Simulation summary

According to DFT (r2SCAN), Y₂ZrNb₂B₁₀ [P6mm] has a density of 5.99 g/cm³, an energy above competing phases of 10 meV/atom, a cohesive energy of 6.75 eV/atom and a states at Fermi level of 0.14 per eV per atom.
According to r2SCAN+rVV10, Cr2Te2Se [P63/mmc] has a calculated band gap of 0.31 eV.
At the r2SCAN+rVV10 level, BaIn₂As₂ (101̄0) [P6₃/mmc] shows a surface energy of 0.70 J/m2.
According to DFT (r2SCAN), PaSn₂Ge [P4/mmm] has a shear modulus of 40 GPa and a Young's modulus of 104 GPa.
At the DFT (r2SCAN) level, CoOs₂As₄P₂ [P1̄] shows a shear modulus of 134 GPa and a Young's modulus of 320 GPa.
According to DFT (r2SCAN), RbLiN₂ [Pmmm] has a volume of 20.1 Å³/atom.
According to DD-RSH-CAM with spin-orbit coupling, Ta(AsO₃)(TeO₃) [P2₁] has a calculated excess of the least direct gap over the band gap by DD-RSH-CAM of 0.09 eV.
According to DFT (r2SCAN), KZr₁₁N₁₂ [P3̄m1] has a bulk modulus of 214 GPa.
According to DFT-PBEsol, HfTe [P6̄m2] has a shear modulus of 64 GPa and a Young's modulus of 161 GPa.
At the isotropic Eliashberg theory in r2SCAN level, Ni₃C [R3̄c] shows a superconducting temperature by isotropic Eliashberg theory of 0.1 K.
At the DFT (r2SCAN) level, ScGaO₃ [R3c] shows a formation energy of -2.92 eV/atom.
According to a photodiode's simulation (drift-diffusion, with HSE06's gap and AMSET on r2SCAN's bands), CaMgAl₄C₄ [P2/m] (wavelength: 405, thickness: 400, diameter: 20, bias: 0.8, gap: HSE06, bands: semilocal) has a photodiode bandwidth of 18.27 GHz, a quantum efficiency at 405 nm of 33 %, a bandwidth-efficiency product of 6.07 GHz and a saturation current density of 7089.2 A/cm².